Computed values

| Compound | Method | Remark | Result |
|---|---|---|---|
| antimony dopant replacing silicon at site 1 of atomic plane 3 (coordinated by 4 Si) at the interface between silicon and amorphous Ti0.33Si0.67, sample 4 | r2SCAN | - | dopant-induced volume change ΔV 5.18 Å3; residual energy E_res after removing the dopant 0.00033 eV; unsigned residual change in volume following dopant removal 0.014 Å3 |
| a Σ3 twist (110) grain boundary in Mo with O for its roomy atom | r2SCAN (our DFT code, on a learned potential's structure, mesh ang: 32) | - | GB segregation energy E_seg per defect -0.81 eV; specific grain-boundary energy 0.0900 J m⁻² |
| P for Si in the film (site 19, with 7 Ti, 1 Ge and 1 Si as neighbours) at a contact of amorphous Ti0.50(Si,Ge)0.50 on Si0.5Ge0.5, wide sample 3 | r2SCAN | - | dopant-induced volume change ΔV 2.42 Å3; residual energy E_res after removing the dopant 0.0017 eV; unsigned residual change in volume following dopant removal 0.058 Å3 |
| As substituting for Ge in an amorphous Ti0.62(Si,Ge)0.38 contact film on Si0.5Ge0.5 (sample 2, site 6, 6 Ti and 1 Si neighbors) | r2SCAN (VASP, unrelaxed) | - | ΔE_seg (bulk reference) -1.28 eV; ΦBn shift -0.011 eV |
| O2 on Pd(111) with 1/4 ML O* | the mean of r2SCAN and BEEF-vdW | - | O2 dissociation barrier height 0.75 eV; dissociative ΔE_ads of O2 -0.91 eV; work function of the surface without the incoming O2 5.92 eV |
| H3Ge-GeH3 bond activation by insertion of GeH2 | CCSD(T) at the basis limit | - | insertion barrier ΔE‡ 16.46 kJ/mol; ΔE of reaction -182.61 kJ/mol |
| oxygen adsorbed on Ir(111) | HSE06 (our DFT code, free layers: 2, layers: 7, spin orbit: False) | may be unconverged | work function change at 1/4 ML 0.48 eV |
| silicon contacted by amorphous Ti0.50Si0.50 (wide sample 9) with the Si atom at site 5 of plane 1 (first neighbours: 2 Ti, 3 Si) replaced by Ga | r2SCAN (VASP, unrelaxed, cutoff ev: 500, datasets: semicore) | - | ΔE_seg (bulk reference) -1.01 eV; ΦBn shift 0.061 eV |
| Si-doped W Σ3(112) GB (substitution at the compact site) | r2SCAN | - | GB segregation energy E_seg per defect -0.39 eV; specific grain-boundary energy 0.33 J m⁻²; excess volume per unit grain boundary area 1.15 Å; area-specific resistance (ASR) 2.044 fΩ m² |
| Si jump along the Si(IV)–O–Si(IV) linkage in amorphous SiO2 with a net charge of +1 (model F, crossing no. 30, Si–O–Si angle of 135°) | HSE06 | - | ΔEf referenced to the atom in the Si crystal and the host at the same charge q -0.89 eV |
| in-film P-on-Si substitution with 2 Ti and 4 Si neighbours at the a-Ti0.50Si0.50-on-Si contact (site 1, wide sample 4) | HSE06 with spin–orbit coupling | - | ΔE_seg (bulk reference) -1.07 eV; ΦBn shift -0.003 eV |
| H3Si-OSiF3 | CCSD(T) (PySCF, basis: def2-TZVPD) | - | energy of reaction with the CF radical -1.039 eV |
| Se hopping along Si⁴⁺-N(for O)-Si⁴⁺ in amorphous SiO2, model A (across 1: Si-O-Si 119°) at -2.1% strain | HSE06 | - | migration energy barrier 0.33 eV |
| Σ17(223) grain boundary in Ir with H at interstitial site 2, C at interstitial site 3, substitutional N at the loose site and substitutional P at the tight site | r2SCAN (VASP, on a learned potential's structure, cutoff ev: 450, mesh ang: 32) | - | GB segregation energy E_seg per defect -1.09 eV |
| H3Si-SnH3 bond activation by insertion of B(OCH3) | CCSD(T) at the basis limit | - | insertion barrier ΔE‡ 61.42 kJ/mol; ΔE of reaction -166.79 kJ/mol |
| (10-11) GB in ruthenium decorated with O in void 1, in a supercell 2 times the size of the base cell | r2SCAN (VASP, on a learned potential's structure, cutoff ev: 450, mesh ang: 32, semicore: True) | - | GB segregation energy E_seg per defect -0.84 eV |